First-principles data

## HfMoN2 (Pnma, no. 62), ion: Cu, by: interstitial, directions: 1
r2SCAN (on a learned potential's structures, which DFT didn't relax again where its forces were small, with any size correction from that potential's own relaxations) results
Em (Cu_i, lowest-barrier path): 0.482 eV

## BaV2O6 (barium metavanadate) (C222, no. 21)
r2SCAN (on a learned potential's structures, which DFT didn't relax again where its forces were small, with any size correction from that potential's own relaxations) results
remark: here with no correction for the supercell's size
Em (Cu_i, lowest-barrier path): 0.53 eV

## TlTaO4 (P2/c), ion: Cu, by: interstitial, directions: 1
r2SCAN (on a learned potential's structures, which DFT didn't relax again where its forces were small, with any size correction from that potential's own relaxations) results
Em (Cu_i, lowest-barrier path): 0.26 eV

## Ca2LaTaO6 (Pc), ion: Cu, by: interstitial, directions: 1
r2SCAN (on a learned potential's structures, which DFT didn't relax again where its forces were small, with any size correction from that potential's own relaxations) results
Em (Cu_i, lowest-barrier path): 0.817 eV

## Ba3Ta2O7 (I4/mmm, no. 139), ion: Cu, by: interstitial, directions: 1
r2SCAN (on a learned potential's structures, which DFT didn't relax again where its forces were small, with any size correction from that potential's own relaxations) results
Em (Cu_i, lowest-barrier path): 0.54 eV

## CoZr2O5 (Cmcm, no. 63), ion: Cu, by: interstitial, directions: 1
r2SCAN+U (on a learned potential's structures, which DFT didn't relax again where its forces were small, with any size correction from that potential's own relaxations) results
Em (Cu_i, lowest-barrier path): 1.261 eV

## Ba3Sc2O6 (I4/mmm, no. 139), ion: Cu, by: interstitial, directions: 1
r2SCAN (on a learned potential's structures, which DFT didn't relax again where its forces were small, with any size correction from that potential's own relaxations) results
Em (Cu_i, lowest-barrier path): 0.231 eV

## Gd3FeO6 (Cmc21, no. 36)
r2SCAN (on a learned potential's structures, which DFT didn't relax again where its forces were small, with any size correction from that potential's own relaxations) results
Em (Cu_i, lowest-barrier path): 0.442 eV

## CaTiO3 (calcium titanium trioxide) (R-3, no. 148), ion: Cu, by: interstitial, directions: 1
r2SCAN (on a learned potential's structures, which DFT didn't relax again where its forces were small, with any size correction from that potential's own relaxations) results
Em (Cu_i, lowest-barrier path): 1.607 eV

## Bi2Ge3O9 (P63/m, no. 176)
r2SCAN (on a learned potential's structures, which DFT didn't relax again where its forces were small, with any size correction from that potential's own relaxations) results
Em (Cu_i, lowest-barrier path): 0.293 eV

## La3FeO6 (Cmc21, no. 36)
r2SCAN (on a learned potential's structures, which DFT didn't relax again where its forces were small, with any size correction from that potential's own relaxations) results
Em (Cu_i, lowest-barrier path): 0.223 eV

## Ca4Ti3O10 (Pbca)
r2SCAN+U (on a learned potential's structures, which DFT didn't relax again where its forces were small, with any size correction from that potential's own relaxations) results
Em (Cu_i, lowest-barrier path): 0.311 eV